ordered In0.25Al0.75As in P-43m, interstitial chromium, an ordered alloy by DD-RSH-CAM (remark: a lower state may be missing; a less sure level; a charge may not be stable; this method missed its lab check on levels) => photoluminescence linewidth at 300 K for recombination of a conduction-band electron with the defect in charge state +2 0.24 eV
GaAl3P4 in P-43m, Nb on Al's site, an ordered alloy by DFT-HSE06 => photoluminescence linewidth at 300 K for recombination of a conduction-band electron with the defect in charge state +1 0.24 eV